Crystal & Space group & System & experimental value & Theory & Result \\
\hline
zinc-blende InP & F-43m & - & bulk modulus 71.1 GPa (zincblende, 300 K, derived from measured elastic constants, ultrasonic wave velocity) & PBE & B$_0$ 59 GPa \\
zinc-blende CdS & F-43m & - & band gap 2.42 eV (sphalerite, 298 K) & GW (G₀W₀@PBE) & theoretical band gap 1.78 eV \\
InGaPAs & Cm & under uniaxial strain of +1.5% in the [010] direction & - & PET-OMAD-S (machine-learned potential) & cell volume per atom 24.1 Å^3/atom \\
Rb4GeS4 & P-43m & -4.5% biaxial strain in the (001) plane, other dimensions held & - & HSE06@PBE & theoretical band gap 3.72 eV \\